Si(111), with one H on each top Si atom, etch step (*Si)SiF3 + H2O(g) → *SiH + SiF3(OH)(g) (H2O breaking the last Si-Si back bond), 1.15 nm² cell
functional: rev-vdW-DF2//r2SCAN+rVV10
remark: not checked against measurements
E_ads before reaction (negative = bound): -0.17 eV
net reaction energy including product desorption, relative to the separated reactants: -0.75 eV
final-state energy before desorption, relative to the separated reactants: -0.95 eV
desorption energy of the gaseous reaction product: 0.20 eV

α-cristobalite SiO2(101) with 4.9 single silanols per nm², reaction O-W(NtBu)2(NMe2)* + H2O → O-W(NtBu)2(OH)* + HNMe2 (co-reactant's ligand exchange; following O-H* + W(NtBu)2(NMe2)2 → O-W(NtBu)2(NMe2)* + HNMe2; the grafted W is bonded to one O of the surface), 1.63 nm² cell
functional: ωB97M-V//r2SCAN+rVV10
remark: not checked against measurements
E_ads before reaction (negative = bound): -0.67 eV
overall reaction energy, from separated reactants to separated products: 0.10 eV
reaction energy at the most stable site found, from separated reactants to separated products: -0.03 eV
product-complex energy relative to the separated reactants (products adsorbed, not yet desorbed): -0.83 eV
energy cost of desorbing the gaseous product from the surface: 0.93 eV

Cl-covered Si(001)-2×1, reaction AsH3(g) + Cl* → AsH2* + HCl(g) (exchange with a surface group; the two bonds swap partners) at a surface Ge atom next to Si, 2.36 nm² cell
functional: RPBE//r2SCAN+rVV10
remark: not checked against measurements
adsorption energy E_ads of the reactant (negative = exothermic): 0.08 eV
energy of the separated products relative to the separated reactants: 0.12 eV
reaction energy ΔE from non-interacting reactants to adsorbed products, desorption not included: 1.09 eV

Mo(110)-(2×1)-O surface (0.5 ML, threefold hollow sites), reaction AlMe3 → AlMe2* + Me* (dissociative adsorption), 1.12 nm² cell
functional: rev-vdW-DF2//r2SCAN+rVV10
remark: not checked against measurements
E_ads before reaction (negative = bound): -1.25 eV
E(product) − E(separated reactants): -2.36 eV

amorphous Si₃N₄ surface bearing 4.3 fluorine atoms and 4.3 NH groups per square nanometer, etch step (*N)SiF3 + FNO(g) → *N(NO) + SiF4(g) (FNO breaking the last Si-N back bond; once the site has reacted with 2 HF), at the Si that starts bonded to F at 1.57, F at 1.58, F at 1.58 and N at 1.67 Å, whose 1.67 Å bond breaks, 1.16 nm² cell
functional: rev-vdW-DF2//r2SCAN+rVV10
remark: not checked against measurements; one patch of a glass that a learned potential made; one site of one small amorphous model; the surface is metastable, as it has a lower form
adsorption energy E_ads before reaction (negative = exothermic): -0.42 eV

hydroxylated α-Al₂O₃(0001) surface (15.3 bridging OH nm⁻²), reaction O-Hf(NEtMe)3* + H2O → O-Hf(NEtMe)2(OH)* + HNEtMe (co-reactant's ligand exchange; following O-H* + Hf(NEtMe)4 → O-Hf(NEtMe)3* + HNEtMe; the grafted Hf is bonded to one O and two OH of the surface), 1.37 nm² cell
functional: RPBE//r2SCAN+rVV10
remark: not checked against measurements
E_ads before reaction (negative = bound): -0.22 eV
overall reaction energy, from separated reactants to separated products: -1.46 eV
reaction energy at the most stable site found, from separated reactants to separated products: -1.44 eV
product-complex energy relative to the separated reactants (products adsorbed, not yet desorbed): -1.01 eV
energy cost of desorbing the gaseous product from the surface: -0.46 eV

H-terminated Ge(110) except at the reaction site, reaction NH3(g) → NH2* + H* (dissociative adsorption) at two bonded surface atoms (bare Ge and bare Ge), 1.36 nm² cell
functional: HSE06-D3(BJ)//r2SCAN+rVV10 with a ωB97M-V cluster correction
remark: not checked against measurements
E_ads before reaction (negative = bound): -1.25 eV
E(product) − E(separated reactants): -1.25 eV